At the r²SCAN level, Cs₄KLiGa₂F₁₂ (R3̄m) (calculated at 300 K) shows a κph of 0.80 W/m·K, a lattice thermal conductivity without isotope scattering of 0.80 W/m·K, a lattice thermal conductivity at a crystallite size of 100 nm of 0.72 W/m·K, a lattice contribution to the thermal diffusivity of 0.39 mm²/s, a constant-volume volumetric heat capacity ρc_v of 2.08 MJ/(m³ K) and an anharmonic phonon linewidth as a percentage of phonon frequency (weighted by heat capacity) of 6.9.